Simulation summary

Formula; Symmetry; Case; Theory; Remark; Substitution energy [eV]
tetragonal Au4In2SnSb; I4/mmm; point defect Ga(Sn), 1 of 4 replaced; r²SCAN+SOC; doubtful: it includes the strain energy of another functional's geometry; -0.06
triclinic In2GaPAs2; P1; point defect Si(P), 1 of 6 replaced; r²SCAN+SOC; doubtful: it includes the strain energy of another functional's geometry; 1.78
fergusonite lanthanum orthoniobate; C2/c; point defect Hf(Nb), 1 of 4 replaced; LDA; doubtful: it includes the strain energy of another functional's geometry; 0.52
Pb5SnTe6; P2/m; S substituting for Te (site 2 of 4), 1 in 12; PBEsol; -; -0.11
Y4S3O4; Amm2; As substituting for O (site 2 of 3), 1 in 12; rev-vdW-DF2; doubtful: it includes the strain energy of another functional's geometry; 8.60
rhombohedral Sb2Se2Te; R-3m; point defect Ag(Sb), 1 of 14 replaced; MACE-MPA-0+D3(BJ) (machine-learned potential); -; 0.34
cubic Ti6ZnBi; Pm-3; point defect Mg(Bi), 1 of 4 replaced; HSE06; -; 1.69
rhombohedral Nb2Mo2O11; R-3m; point defect W(Mo), 1 of 4 replaced; r²SCAN+D3(BJ); doubtful; -0.65